According to HISS+SOC, hexagonal NaNbTe₂ (P6̄m2) has a calculated direct band gap of 0.961 eV, a harmonic mean of the directional hole effective masses of 0.322 m₀, a G_VRH of 27.72 GPa, a polycrystalline Young's modulus (Hill) of 70.74 GPa, an elastic modulus C11 of 107.7 GPa and an elastic modulus C12 of 28.11 GPa.
At the rev-vdW-DF2 level, rhombohedral SnGe₃Se₂Te₂ (R3m) (-0.75% uniaxial strain parallel to [11̄00]) shows a calculated direct band gap of 0.464 eV.
At the HSE06+D3(BJ) level, Te3Se4 (C2/m) (remark: doubtful) shows a calculated direct band gap of 0.590 eV.
At the r2SCAN meta-GGA level, rhombohedral ScIn₂Al₂N₅ (R3m) shows a calculated direct band gap of 1.173 eV.
At the evGW@r²SCAN level, rhombohedral Sc₆TeO₁₂ (R3̄) shows a calculated direct band gap of 6.796 eV and a median of the energy distribution of optical transitions of 11.33 eV.
According to HSE06 hybrid DFT, rhombohedral Pb₃SnMgTe₅ (R3m) (-3% [112̄0] uniaxial strain, lateral dimensions fixed) has a calculated direct band gap of 0.918 eV.
According to PBE0, orthorhombic Cd₃CaO₄ (Cmmm) has a calculated direct band gap of 2.213 eV.
At the TASK level, C16H4Cl4N4 (P-1) (+1% biaxial strain in the (010) plane) shows a calculated direct band gap of 1.875 eV.
At the PBEsol0 level, tetragonal CaZnSe₂ (I4̄2d) shows a calculated direct band gap of 3.224 eV.
At the GW (G0W0 from PBE) level, monoclinic Mg₂CdZnO₄ (Pm) (+1.6% uniaxial strain parallel to [100]) shows a calculated direct band gap of 2.788 eV.
At the HSE06@PBE level, trigonal Ga₂Al₂Se₃S (P3m1) shows a calculated direct band gap of 2.264 eV.
At the GGA-PBEsol level, orthorhombic AgH₂OCl (Pmma) shows a calculated direct band gap of 1.436 eV.
At the vdW-DF-cx level, monoclinic Al₂Se₃S₂ (Cm) shows a calculated direct band gap of 2.026 eV.
According to HSE06 hybrid DFT, gamma-Ba₄Ta₂O₉ (P6₃/m) (+2.4% uniaxial strain parallel to [11̄00]) has a calculated direct band gap of 5.579 eV.
According to PBEsol0, Ba2TiSnO6 (P4/mmm) (+5.4% shear strain between [001] and [110]) has a calculated direct band gap of 5.106 eV.
According to GGA-PBEsol, CdHgZn2S3Se (Cm) has a calculated direct band gap of 0.737 eV.